When ZnCdS2 (space group P3m1) is calculated with PET-OMAD-S (machine-learned potential), the polycrystalline shear modulus in the Voigt-Reuss-Hill approximation is 23.24 GPa, the E_Hill is 62.39 GPa, the elastic constant C11 is 94.45 GPa, the elastic constant C12 is 50.75 GPa, the elastic constant C13 is 45.68 GPa and the elastic constant C33 is 122.7 GPa.
When TaTiSi2 (space group P-6m2) is calculated with PBEsol (remark: without LO-TO splitting), the maximum zone-center phonon frequency (no LO-TO splitting) is 416 cm^-1.